Q: What does r²SCAN give for a neutral Mo-site vacancy in MoP2 (molybdenum diphosphide) (#36) (Mo-rich chemical potentials)?
A: The formation energy of the unrelaxed defect is 4.29 eV and the variation of the total magnetic moment is 0.0 μ_B.